Calculated properties

Calculations on Ga on Al's site next to Zr on Al's site in α-Al2O3 in R-3c (charge 0, spin 1/2, about C1 symmetry, nucleus: Al with 6 O at 1.82 to 1.98 Å, 3.64 Å from the atom with the most spin) with DD-PBE0 on HSE06 geometries (remark: this charge is never the stable one) yield an aluminum-27 nuclear quadrupole coupling eQV_zz/h of -3.35 MHz and a N↑ − N↓ in the atom's Voronoi cell of 0.003 electrons. With PBE0-D3(BJ)/SMD//B3LYP-D4, we obtain for the aqueous reaction of water with the SnO₂ model cluster SnF₃-OSn(OH)₃ that breaks the Sn–O bond (model with 3 extra explicit waters, bond hydrolysis in pure water) (remark: this method missed its lab check; the change with temperature is unreliable; the metal has fewer neighbors than in many solids, so may react far more easily than its film; the metal may hold too few waters; ωB97M-V's barriers on metals are below measured ones; forms with a further bridge, which can be much lower, were left out) a common logarithm of the transition-state theory (TST) rate per bond per second in pure water at 80 °C of 3.5 and a common logarithm of the transition-state theory (TST) rate per bond per second in pure water at 160 °C of 5.2. Calculations on a shorted capacitor of polar (Pca21) Hf0.5Zr0.5O2 (001) between Mo(110) electrodes (8 cation planes thick, ordered alloy, bcc Mo strained to fit the film, abrupt single-domain model, polarization counted from cubic fluorite, with Nb in place of the metal of the electrode's first plane at its top interface, polarized toward the top interface) with PBEsol on r2SCAN+rVV10 geometries (remark: not checked against measurements) yield an out-of-plane E-field in the film (negative if depolarizing) of -1.8 MV/cm. Calculations on a Sc atom occupying a Si lattice site paired with a vanadium atom occupying a Si lattice site in 4H-carborundum (Si_k–Si_k site pair, M(q = +1) = 1 μ_B, M(q = 0) = 0 μ_B, with the q = 0 state metastable) with DD-r2SCAN yield an E(0/+) - E_VBM of 0.26 eV and an E_CBM - E(0/+) of 3.24 eV. Calculations on a single Br atom on a freestanding 1H-MoS₂ monolayer with one S vacancy in the top surface with RPBE-D3(0) on r2SCAN+rVV10 geometries (remark: r2SCAN+rVV10 missed the one such barrier measured; bonds of the sheet break open; partly strain, at r2SCAN+rVV10's lattice constant) yield a TS energy for crossing the sheet (free-atom reference) of 5.61 eV, a relative energy at the transition state for passing through the sheet (reference ½ Br₂) of 6.72 eV and a transition-state energy for passing through, relative to an adatom on the pristine sheet of 6.33 eV. Calculations on the aqueous cleavage of the Si-O bond of Si(OH)2-O in the ring Si(OH)2O(SiH2O)4 (a cluster model of SiO2) by two HF (3 further explicit waters, etchant at 1 mol/L, its parts already together, associative path) with ωB97M-V/C-PCM//B3LYP-D4 (remark: this method missed its lab check) yield a free energy of activation ΔG_act (25 °C, max. rise from reactants or any prior minimum) of 60.3 kJ/mol and a base-10 logarithm of the per-bond Eyring rate in s⁻¹ at 25 °C and a pre-associated etchant concentration of 1 mol L⁻¹ of 2.2. Calculations on an O atom (bonded to 2 In, 1 Ga and 1 Zn; 3.42 Å from the defect) at an O vacancy (charge 0; the missing O was bonded to 2 In and 1 Ga; nearest metals Ga at 1.5 Å, In at 2.4 Å, In at 2.5 Å, Zn at 2.9 Å and Ga at 2.9 Å) in a-In–Ga–Zn–O with cation ratio In:Ga:Zn = 2:3:1 with LAK on r2SCAN geometries (remark: such values missed their lab check; a learned potential made the glass) yield a ¹⁷O quadrupolar coupling constant C_Q of -2.92 MHz. Calculations on a Ta atom occupying a Hf lattice site paired with an O-site vacancy in hafnium zirconate (HfZrO₄) in No. 7 (polar orthorhombic phase, Hf and Zr in alternate (001) planes, charge -2, spin 1/2, on the O site with 1 Hf and 2 Zr at a mean 2.11 Å, about C1 symmetry, nucleus: Zr with 6 O at 2.03 to 2.31 Å, 3.06 Å from the atom with the most spin) with HSE06 yield a N↑ − N↓ in the atom's Voronoi cell of 0.074 electrons, a site-projected net spin of s character (PAW sphere) of 0.007 electrons, a local p-channel spin population (PAW-sphere projection) of 0.003 electrons, a d-projected spin magnetization within the atom's PAW sphere of 0.034 electrons and a f component of the site's PAW-sphere spin magnetisation of 0.001 electrons. With ωB97X-D3(BJ), we obtain for the transition state for the gas-phase protolysis reaction Mo(NH₂)₂Cl₃ + NH₃ → Mo(NH₂)₃Cl₂ + HCl (doublet reaction channel) a length of the breaking Mo–Cl bond of 3.63 Å, a Mayer bond order of the breaking Mo–Cl bond of 0.10, a length of the breaking H–N bond of 1.37 Å, a Mayer bond order of the breaking H–N bond of 0.34, an interatomic distance R(Mo-N) of the incipient bond of 2.03 Å and a Mayer bond order of the incipient Mo···N bond of 0.89. Calculations on an Y atom occupying a Si lattice site in cubic trinickel silicide (Ni₃Si) in No. 221 with r²SCAN (remark: not checked against measurements) yield a dissolution energy of Y with elemental bulk Y and Si as reference states of 2.23 eV. Calculations on a Zn atom (bonded to 5 O; 2.54 Å from the defect) at interstitial H (charge +1; as a hydroxyl; nearest metals Ga at 2.3 Å, Zn at 2.4 Å, Zn at 2.5 Å, Zn at 2.7 Å and Ga at 2.9 Å) in a-In–Ga–Zn–O with cation ratio In:Ga:Zn = 1:3:2 with r²SCAN (remark: such values missed their lab check; a learned potential made the glass; includes a lasting rearrangement of the glass) yield a ⁶⁷Zn C_Q of -16.2 MHz and a ηQ of 0.51. Calculations on an O atom (bonded to 3 Ga at 1.85 to 2.05 Å) in amorphous In-Ga oxide (In:Ga = 1:5) (defect-free, quenched sample 3) with LAK on r2SCAN geometries (remark: such values missed their lab check; a learned potential made the glass) yield a ¹⁷O quadrupolar coupling constant C_Q of 4.18 MHz. With B3LYP-D4/C-PCM, we obtain for the second transition state in the aqueous cleavage of the Ge-Ge bond of GeH2(GeH3)-GeH3 (a cluster model of germanium) by water (6 further explicit waters, in pure water, direct path with no adduct; at this point: H transfer) a length of the Ge–Ge bond to the leaving group of 4.436 Å and a magnitude of the unstable-mode frequency of 496 1/cm. Calculations on H₂ adsorbed on Ni-terminated δ-Ni₂Si(100) (axes b < a < c) precovered with 11.5 H per nm² (A = 1.05 nm²) with rev-vdW-DF2 (remark: this method missed its lab check on clean surfaces) yield an adsorption energy, with more negative values meaning stronger binding of -0.27 eV and a weakening of adsorption relative to the clean surface (positive if weaker) of 0.31 eV. With PBEsol on HSE06 geometries, we obtain for a Ba atom occupying a Hf lattice site paired with a C atom occupying an O lattice site in m-hafnium dioxide (charge +1, spin 1/2, on the O site with 3 Hf at a mean 2.08 Å, about C1 symmetry, nucleus: Hf with 6 O at 2.07 to 2.22 Å and 1 C at 2.37 Å, 2.37 Å from the atom with the most spin) (remark: this charge is never the stable one) a N↑ − N↓ in the atom's Voronoi cell of 0.023 electrons. Calculations on the aqueous cleavage of the Hf-O bond of Hf(OH)3-OTi(OH)3 (a cluster model of doped or mixed HfO2) by HF with H3O⁺ (3 further explicit waters, etchant at 1 mol/L, its parts already together, a path on which the metal first binds the new group) with r2SCAN-D4/SMD//B3LYP-D4 (remark: this method missed its lab check; the metal has fewer neighbors than in many solids, so may react far more easily than its film; the metal may hold too few waters; ωB97M-V's barriers on metals are below measured ones; forms with a further bridge, which can be much lower, were left out) yield a base-10 logarithm of the per-bond Eyring rate in s⁻¹ at 25 °C and a pre-associated etchant concentration of 1 mol L⁻¹ of 1.9.